Crystal & Case & Method & E_def(surface) [eV] & Deformation energy of the adsorbate [eV] & Adsorbate-surface interaction energy relative to the deformed fragments [eV] & Dispersion component of the adsorption energy from the nonlocal correlation functional [eV] & ΔZPE of adsorption [eV] & ω_max of the adsorbate (harmonic) [cm⁻¹] \\
\hline
HBr/Ge(100)-(2×1)-H (one H bonded to each dimer atom) & non-dissociative adsorption, θ = 0.78 nm⁻² & r²SCAN+rVV10 & 0.01 & 0.00 & -0.22 & -0.14 & 0.02 & 2411 \\